According to HSE06@PBE, ordered Ge0.25Si0.75 (space group C2/m, #12) (at a pressure of 1 GPa) has a calculated band gap of 1.0 eV. According to WC, HfZn3 (space group Pm-3m, #221) has a calculated band gap of 0.0 eV. According to DFT-PBEsol, Ni3Al2 (space group P4/mmm) (+0.75% biaxial strain in the (001) plane) has a calculated band gap of 0.0 eV. At the SCAN level, SnSi3C2Ge2 (space group Amm2, #38) shows a calculated band gap of 0.0 eV. According to PBE+U, barium hexafluorostannate (space group R-3, #148) has a calculated band gap of 5.5 eV. According to B3LYP, KScZr2O6 (space group Amm2) has a calculated band gap of 5.3 eV. At the r²SCAN+rVV10 level, Ga3AsSb2 (space group Imm2, #44) (uniaxial strain ∥ [010]: -0.5%) (remark: doubtful: so small a gap may close between the k-points) shows a calculated band gap of 0.1 eV. According to vdW-DF-cx, ordered MoS0.25Te1.75 (space group Cm, #8) (+2% equibiaxial strain in (001)) has a calculated band gap of 0.6 eV. At the DFT-HSE06 level, iron antimonate (space group Cmmm, #65) (uniaxial strain ∥ [010]: +2.4%) shows a calculated band gap of 3.2 eV. According to HSE06@PBE, WMo3S7Se (space group P3m1, #156) has a calculated band gap of 1.1 eV. According to GFN1-xTB (tight binding), ZrSi2N4 (space group Cc, #9) has a calculated band gap of 1.6 eV. According to HSE06@PBE, ordered Ba0.75Sr0.25O (space group Pm-3m, #221) has a calculated band gap of 3.6 eV. At the DFT-PBEsol level, yttrium nickelate (space group R-3c, #167) (at the lattice parameters of LaNiO3) shows a calculated band gap of 0.0 eV. According to DFT-r2SCAN, Y3Ag4 (space group R-3) has a calculated band gap of 0.0 eV. At the HSE06@PBE level, Sr2ZnS3 (space group Pnma, #62) (+2.4% biaxial strain in (001), no Poisson relaxation) shows a calculated band gap of 3.3 eV. At the DFT-HSE06 level, zinc aluminate spinel shows a calculated band gap of 5.7 eV.